DFT results

ZrHfSe2Te2 (space group P3m1, trigonal) by optB88-vdW -> bulk modulus 31 GPa
GaPdRhCa2 (space group Imm2, orthorhombic) by MACE-MPA-0 (machine-learned potential) -> bulk modulus 64 GPa
SnGaCu (space group P4/nmm, tetragonal) by DFT (PBEsol) -> bulk modulus 79 GPa
Zn2AgCu (space group Fm-3m, cubic) by HISS -> bulk modulus 105 GPa
FeMn2V3 (space group P4/mmm, tetragonal) by DFT (PBEsol) -> bulk modulus 259 GPa
HfCuGaAl (space group Pmmm) by DFT (PBEsol) -> bulk modulus 128 GPa
TiLa2BaO6 (space group R3, rhombohedral) by r2SCAN meta-GGA -> bulk modulus 96 GPa
Al2GaIn3N6 (space group P3m1, trigonal) by DFT (PBEsol) -> bulk modulus 160 GPa
In2HgTe3Se (space group Cm, monoclinic) by PET-OMAD-S (machine-learned potential) -> bulk modulus 27 GPa
Ta2Mg3CaN6 (space group P1, triclinic) by PET-OMat-S (machine-learned potential) -> bulk modulus 113 GPa
Ag3GeS4 (space group I-42m, tetragonal) by HSE06 hybrid DFT -> bulk modulus 58 GPa
Cs2SnCd2Te4 (space group C2/m) by PET-OMat-S (machine-learned potential) -> bulk modulus 17 GPa